formula & symmetry & system & experiment & method & remark & CBM effective mass [m₀] \\
\hline
Nb2O5 & I4/mmm & - & Nb2O5 (α): electron mass = 4 m_e (oxygen-deficient, n-type, Seebeck effect) & DFT-PBE & doubtful & 0.38 \\
Cd6SeSTe4 & P3 & +2.4% uniaxial strain along [1-100], other dimensions held & - & DFT (LDA) & doubtful: the gap is so narrow that the bands may be inverted & 0.05 \\
GeSi2O6 & C2 & - & - & DFT-PBEsol & - & 0.52 \\
GeZrSi2O8 & I-4m2 & - & - & WC & - & 0.36 \\
platinum zinc oxide Pt3ZnO6 & Cmmm & +0.5% uniaxial strain along [100] & - & DFT (r2SCAN) & doubtful & 0.66 \\
HfZrTiSiO8 & P2 & +2% biaxial strain in the (100) plane, other dimensions held & - & DFT (LDA) & - & 1.01 \\
AlB4N5 & R3m & - & - & DFT-PBE & - & 0.52 \\
BaHgGeSe4 & Ama2 & +1.8% shear strain between [001] and [010] & - & DFT-PBE & - & 0.50 \\
HAlO2 & - & 2D form, +1.2% uniaxial strain in its plane, at right angles to a shortest lattice vector & - & r²SCAN+D4 & doubtful: the differences between the cells may be largely numerical noise or rounding & 0.68 \\
ordered Cs0.5Na1.5S & C2/m & - & - & DFT (r2SCAN) & - & 0.36 \\
zircon-type ScPO4 & I4_1/amd & - & - & rSCAN & doubtful & 4.41 \\
Hf3ZrO8 & P-4m2 & -3% biaxial strain in the (001) plane, other dimensions held & - & DFT-PBE & - & 1.08 \\